Zr4Hf3N7 (C2/m, no. 12), neutral point defect C_i, 42-atom cell by LDA => electronic DOS in a window of about ±0.4 eV centered on the Fermi energy 0.294 states/eV per atom
MnCu4ZnAl2 (P4/mmm), neutral Mn-on-Al antisite (next to 8 Cu and 4 Zn), 32-atom cell by EV93 => electronic DOS in a window of about ±0.4 eV centered on the Fermi energy 0.425 states/eV per atom, spin polarization around the Fermi energy -27.22 %, total spin magnetic moment of the cell 16.76 Bohr magnetons, largest on-site spin moment 3.550 Bohr magnetons
Cr2NbHf2N5 (R3m, no. 160), point defect B_N (next to 3 Hf and 3 Nb), 1 in 20 by r²SCAN => electronic DOS in a window of about ±0.4 eV centered on the Fermi energy 0.280 states/eV per atom, spin polarization around the Fermi energy 13.34 %, total spin magnetic moment of the cell 21.28 Bohr magnetons, largest on-site spin moment 2.600 Bohr magnetons
CaAg6Ga4 (P-6m2), Au substituting for Ag (10-fold site), 1 in 18 by r²SCAN => electronic DOS in a window of about ±0.4 eV centered on the Fermi energy 0.340 states/eV per atom
Nb7BaO9 (P4/mmm, no. 123), point defect Ag_Nb (site 3 of 3), 7.14% Ag by r²SCAN => electronic DOS in a window of about ±0.4 eV centered on the Fermi energy 0.291 states/eV per atom
BiBa3O (R-3m, no. 166), point defect Sb_Bi, 1 in 7 by optPBE-vdW => electronic DOS in a window of about ±0.4 eV centered on the Fermi energy 0.543 states/eV per atom
WTaS4 (Pmmn, no. 59) by MS-PBEl => electronic DOS in a window of about ±0.4 eV centered on the Fermi energy 0.413 states/eV per atom
IrThSi3 (I4mm, no. 107) by GGA-PBEsol => electronic DOS in a window of about ±0.4 eV centered on the Fermi energy 0.404 states/eV per atom